DFT results

| formula | case | method | remark | ΔV_rel (q = +2, EF = EV) [Å3] | relaxation volume for q = +2, EF at the CBM [Å3] | change in formation energy per unit tensile biaxial strain in the (001) plane for charge state +2 with the Fermi level at the valence band maximum [meV/%] | strain derivative of the defect formation energy for uniaxial stress along [100] (tensile strain positive), charge state +2, EF at the VBM, minimum over defect orientations [meV/%] | formation energy change per unit tensile strain under [100] uniaxial stress, highest value over orientations, q = +2, EF at the valence band maximum [meV/%] |
|---|---|---|---|---|---|---|---|---|
| 4H-SiC | phosphorus–hydrogen complex (P_C–H_i), most stable geometry for each charge state | HSE | the pair may not be bound; not checked against measurements | 14.4 | 15.1 | -414 | -177 | -154 |